compound	space group	system	functional	remark	result
cubic Ir (iridium)	#225	Al_Ir-H_i pair, supercell of 108 sites, pair distance 2.14 Å, 4 shared host neighbours, H with 5 neighbouring Ir	r²SCAN	-	shortest H-Ir interatomic distance 1.86 Å
IrAl	Pm-3m	H trapped at a vacancy of Ir, H next to 1 Ir and 4 Al	r²SCAN	the real crystal is probably full of vacancies, unlike this ideal one	shortest H-Ir interatomic distance 1.65 Å; shortest H-Al interatomic distance 2.11 Å; distance from H to the nearest ideal Ir lattice site (vacant) 1.35 Å